Calculated properties

According to PET-OMat-S (machine-learned potential), Nb2WTiO8 [Cmmm] has a V/N of 11.9 Å³/atom. According to DFT (PBEsol), a neutral In interstitial in CuIn [I4/m] (24-atom cell) has a D(E) averaged from about 0.4 eV below to about 0.4 eV above EF of 0.354 states/eV per atom. According to DFT (LDA), a Ti2IrGe2(1 0 1) slab [P4/mnc] (thickness t = 9.6 Å) has a work function φ of 4.77 eV. According to DFT (PBEsol), a Zr2Zn3(1 1 0) slab [Fdd2] (thickness t = 7.7 Å) has a D(E) averaged from about 0.2 eV below to about 0.2 eV above EF of 0.969 states/eV per atom. At the DFT (PBEsol) level, HfZrCuSi4 [Cmcm] shows a calculated E_gap of 0.00 eV. According to hybrid DFT (HSE06), an AgIn(1 0 0) slab [P21/m] (thickness t = 13.0 Å) has a work function φ of 3.96 eV. According to DFT (PBEsol), Sc2Ir6B [Fm-3m] has a ΔHf of -0.75 eV per atom. According to DFT (r2SCAN), an arsenic-on-germanium substitution (As_Ge) in Y4SiGeS2 [I-4m2] (1 of 4 replaced) has a ΔE_sub of -1.80 eV. According to MACE-MPA-0+D3(BJ) (machine-learned potential), a phosphorus-on-oxygen substitution (P_O) (site 1 of 2) in MgAl2TiO6 [R3] (1 of 24 replaced) has a ΔE_sub of 8.73 eV. At the hybrid DFT (HSE06) level, a TaPdZn2(1 1 0) slab [P4/mmm] (thickness t = 4.1 Å) (remark: doubtful: the k-mesh, or the interpolation on it, may be too coarse) shows a D(E) averaged from about 0.2 eV below to about 0.2 eV above EF of 0.468 states/eV per atom. At the hybrid DFT (HSE06) level, a LaScPt2Zn(1 0 0) slab [I-4m2] (thickness t = 8.1 Å) shows a work function φ of 3.35 eV. According to DFT (r2SCAN), a neutral rhodium-on-phosphorus antisite (Rh_P) (next to 3 Hf and 6 Rh) in HfRhP [P31m] (calculated in a cell of 27 atoms) has a D(E) averaged from about 0.4 eV below to about 0.4 eV above EF of 0.526 states/eV per atom.